Simulation summary

Formula & System & Functional & Remark & Result \\
\hline
atomic Cl on Al–Co-terminated CoAl(110) in the presence of 14.3 adsorbed Al per nm² & in-plane cell area 0.91 nm² & RPBE//rev-vdW-DF2 & the same calculation in rev-vdW-DF2 missed its lab check on clean surfaces & adsorption energy (negative if bound) -4.06 eV; change in adsorption energy from the clean surface (positive if weaker) -0.82 eV \\
atomic F adsorbed on Al-terminated D023-ZrAl3(110) & - & rev-vdW-DF2 & this method missed its lab check & adsorption energy (negative if bound) -5.79 eV; formation energy (against HF(g) and H2(g)) -1.90 eV \\
(CH3)2NNH2 on F-precovered Rh(111) (9.9 F/nm²) & in-plane cell area 1.01 nm² & RPBE//rev-vdW-DF2 & the same calculation in rev-vdW-DF2 missed its lab check on clean surfaces & adsorption energy (negative if bound) -1.87 eV; change in adsorption energy from the clean surface (positive if weaker) -1.51 eV \\
BCl3 adsorbed on bare tetragonal SrTiO3(001), TiO2-ended & coverage 0.83 per nm², intact & ωB97M-V//r2SCAN+rVV10 & not checked against measurements; the real surface's reconstruction is left out & adsorption energy (negative if bound) -2.74 eV \\
Co(iPr-amd)2 adsorbed on Co/Si-terminated CoSi(100) precovered with 10.2 H per nm² & 1.56 nm² cell, iPr-amd: N,N'-diisopropylacetamidinate & rev-vdW-DF2 & this method missed its lab check on clean surfaces; close to its periodic image, so may depend on the cell's size & adsorption energy (negative if bound) -2.39 eV; change in adsorption energy from the clean surface (positive if weaker) 1.97 eV \\
Ir(EtCp)(cod) adsorbed on Ir(211) precovered with 5.5 H per nm² & 1.82 nm² cell, cod: 1,5-cyclooctadiene & rev-vdW-DF2 & this method missed its lab check on clean surfaces; an adsorbate's ring lies on the surface, and has nearly left its metal & adsorption energy (negative if bound) -2.96 eV; change in adsorption energy from the clean surface (positive if weaker) 1.39 eV \\
CoCp(CO)2 adsorbed on Si-terminated CoSi2(111) precovered with 6.1 I per nm² & in-plane cell area 1.49 nm² & r2SCAN+rVV10//rev-vdW-DF2 & the same calculation in rev-vdW-DF2 missed its lab check on clean surfaces; the search may have missed a lower arrangement of the layer & adsorption energy (negative if bound) -0.59 eV \\
I adatom added to Ni/Si-terminated NiSi(111) precovered with I at 5.2 nm⁻² & in-plane cell area 1.16 nm² & r2SCAN+rVV10//rev-vdW-DF2 & the same calculation in rev-vdW-DF2 missed its lab check on clean surfaces; the layer rearranges into a higher form than its reference, and a lower one may exist & adsorption energy (negative if bound) -1.86 eV; change in adsorption energy from the clean surface (positive if weaker) 1.05 eV \\
CF4 adsorbed at a hydroxylated wurtzite ZnO(0001) surface bearing 5.6 OH in bridging sites per nm² & molecularly adsorbed at 0.92 per nm² & ωB97M-V//r2SCAN+rVV10 & not checked against measurements; the slab has an unscreened polarization field & adsorption energy (negative if bound) -0.30 eV \\
(CH3)2NNH2 adsorbed on (CH3)3CN-precovered Mo(110) with 2.9 (CH3)3CN per nm² & in-plane cell area 1.75 nm² & r2SCAN+rVV10//rev-vdW-DF2 & the same calculation in rev-vdW-DF2 missed its lab check on clean surfaces & adsorption energy (negative if bound) -0.64 eV \\
SiH3CH3 adsorbed on Si-terminated tetragonal MoSi2(112) precovered with 3.6 (Cp) per nm² & 1.65 nm² cell & rev-vdW-DF2 & this method missed its lab check on clean surfaces; the search may have missed a lower arrangement of the layer & adsorption energy (negative if bound) -0.30 eV \\
iPrOH adsorbed on fluorinated rutile SnO2(110), with 4.7 terminal F and 4.7 bridging F per nm² & molecularly adsorbed at 0.78 per nm² & RPBE-D3//r2SCAN+rVV10 & not checked against measurements; depends on the slab's thickness & adsorption energy (negative if bound) -0.54 eV \\
CH2CCH2* on Cl-precovered Ni-terminated δ-Ni2Si(100) (cell axes ordered b < a < c, 1.9 Cl per nm²) & in-plane cell area 1.05 nm² & r2SCAN+rVV10//rev-vdW-DF2 & the same calculation in rev-vdW-DF2 missed its lab check on clean surfaces; the layer rearranges into a higher form than its reference, and a lower one may exist & adsorption energy (negative if bound) -1.68 eV; change in adsorption energy from the clean surface (positive if weaker) 0.29 eV \\
MoF5 adsorbed on Si-terminated Mo3Si(110) precovered with 14.8 H per nm² & 1.35 nm² cell & r2SCAN+rVV10//rev-vdW-DF2 & the same calculation in rev-vdW-DF2 missed its lab check on clean surfaces; the layer rearranges into a higher form than its reference, and a lower one may exist; it may split as it lands & adsorption energy (negative if bound) -3.18 eV \\
HI on Si-terminated tetragonal WSi2(112) with 14.5 preadsorbed O atoms per nm² & in-plane cell area 1.24 nm² & RPBE//rev-vdW-DF2 & the same calculation in rev-vdW-DF2 missed its lab check on clean surfaces; the surface itself rearranges; the layer has a lower arrangement that the search missed; may include a further rebuilding of the surface & adsorption energy (negative if bound) 0.14 eV \\
N2H4 adsorbed on Ru(0001) precovered with 1.3 chd per nm² & 1.59 nm² cell, chd: 1,3-cyclohexadiene & rev-vdW-DF2 & this method missed its lab check on clean surfaces; the search may have missed a lower arrangement of the layer & adsorption energy (negative if bound) -1.36 eV \\
AlI3 adsorbed on Al/Ni-terminated NiAl(110) precovered with 8.5 CO per nm² & 0.94 nm² cell & RPBE//rev-vdW-DF2 & the same calculation in rev-vdW-DF2 missed its lab check on clean surfaces & adsorption energy (negative if bound) 0.41 eV \\
AlH(CH3)2 on RuAl(100) with Al termination and an F precoverage of 13.0 per nm² & in-plane cell area 1.07 nm² & rev-vdW-DF2 & this method missed its lab check on clean surfaces; the surface itself rearranges & adsorption energy (negative if bound) -1.68 eV \\
H2 on Al/Rh-terminated RhAl(110) with 6.9 preadsorbed Cl atoms/nm² & in-plane cell area 1.01 nm² & RPBE//rev-vdW-DF2 & the same calculation in rev-vdW-DF2 missed its lab check on clean surfaces & adsorption energy (negative if bound) -0.14 eV \\
GaMe3 adsorbed on fluorinated bixbyite Y2O3(111), with 9.3 F per nm² & molecularly adsorbed at 0.52 per nm² & RPBE-D3//r2SCAN+rVV10 & not checked against measurements; one of several forms of this termination & adsorption energy (negative if bound) -1.01 eV \\
SiHBr3 adsorbed on Si-terminated ZrSi2(021) (axes c < a < b) & - & RPBE//rev-vdW-DF2 & the same calculation in rev-vdW-DF2 missed its lab check & adsorption energy (negative if bound) 0.29 eV; formation energy (against HBr(g), SiH4(g) and H2(g)) -1.76 eV \\
adsorption structure of BF3 on bare, non-hydroxylated m-HfO2(001) & molecularly adsorbed at 0.95 per nm² & r2SCAN+rVV10 & not checked against measurements; partly dissociated, with a bond stretched by over 18%; the surface is metastable, as it has a lower form; at best metastable, as a reacted form is lower in r2SCAN+rVV10; a bond of the surface opens & adsorption energy (negative if bound) -3.11 eV \\
H2O2 adsorbed on bare GaN(10-10) & coverage 1.01 per nm², intact & rev-vdW-DF2//r2SCAN+rVV10 & not checked against measurements; at best metastable, as a reacted form is lower in r2SCAN+rVV10 & adsorption energy (negative if bound) -1.26 eV \\
pyridine adsorbed on a free monolayer of MoSe2 & coverage 0.66 per nm², intact & HSE06-D3//r2SCAN+rVV10 & not checked against measurements & adsorption energy (negative if bound) -0.67 eV \\